Simulation summary

Within HSE06, an atomically thin sheet of molybdenum(IV) telluride (MoTe$_{2}$) is found to have a conduction band minimum below the vacuum level of 3.5 eV.
Within PBE, an atomically thin sheet of stannous sulfide (SnS) is found to have a conduction band minimum below the vacuum level of 3.5 eV.
An atomically thin sheet of In$_{3}$GaSe$_{3}$S (biaxial strain ε$_{∥}$ = -1.5%) was studied in HSE06 (remark: doubtful), where its conduction band minimum below the vacuum level equals 4.0 eV.
Within WC, an atomically thin sheet of WSSe (uniaxially strained by -0.75% along a shortest lattice vector) (remark: doubtful) is found to have a conduction band minimum below the vacuum level of 3.2 eV.
Within WC, an atomically thin sheet of stannic selenide (SnSe$_{2}$) (-1.2% in-plane uniaxial strain perpendicular to the shortest lattice vector) is found to have a conduction band minimum below the vacuum level of 5.3 eV.
An atomically thin sheet of boron nitride (BN) was studied in PBEsol, where its conduction band minimum below the vacuum level equals 1.3 eV.
An atomically thin sheet of GeSb$_{2}$Se$_{2}$Te$_{2}$ was studied in HSE06@PBE (remark: doubtful), where its conduction band minimum below the vacuum level equals 3.8 eV.
Within PBE, an atomically thin sheet of cadmium diiodide (CdI$_{2}$) is found to have a conduction band minimum below the vacuum level of 4.0 eV.
An atomically thin sheet of SnSSe (ΔL/L$_{0}$ = +1.5% along the in-plane direction orthogonal to a shortest lattice vector, other dimensions clamped) was studied in HSE06@PBE (remark: doubtful), where its conduction band minimum below the vacuum level equals 5.3 eV.
Within PW91, a sheet of SnGeBi4Te8 is found to have a conduction band minimum below the vacuum level of 4.3 eV.
A sheet of WTe2 was studied in PBEsol, where its conduction band minimum below the vacuum level equals 3.6 eV.
Within PBE, a sheet of Ga3P2N is found to have a conduction band minimum below the vacuum level of 4.1 eV.
An atomically thin sheet of GST-124 (GeSb$_{2}$Te$_{4}$) (+0.5% in-plane uniaxial strain perpendicular to the shortest lattice vector) was studied in r2SCAN (remark: doubtful), where its conduction band minimum below the vacuum level equals 4.2 eV.
An atomically thin sheet of Hf$_{2}$S$_{2}$SeTe (biaxial strain ε$_{∥}$ = +1.2%) was studied in PBEsol, where its conduction band minimum below the vacuum level equals 4.9 eV.
Within r2SCAN, an atomically thin sheet of GeSb$_{2}$S$_{4}$ (remark: doubtful) is found to have a conduction band minimum below the vacuum level of 4.9 eV.
Within PBE, an atomically thin sheet of SnGePCl is found to have a conduction band minimum below the vacuum level of 4.4 eV.